Simulation summary

[r2SCAN] La2Al3Sn (space group Pmm2): states at Fermi level with spin-orbit coupling = 0.41 per eV per atom
[r2SCAN] Y3ScIn (space group Cmcm): states at the Fermi level = 0.78 per eV per atom
[r2SCAN+rVV10] Tl3Tb2HoSe6 (space group C2/m) (remark: 4f levels left out): energy above hull = 0.0 meV/atom, density = 7.63 g/cm³, formation energy with spin-orbit coupling = -1.573 eV/atom
[r2SCAN] Ba2Mg15Ag2 (space group R-3m): nearest neighbours (Ag–Ag) = 2.96 Å, nearest neighbours (Mg–Mg) = 2.99 Å, nearest neighbours (Ba–Ag) = 3.69 Å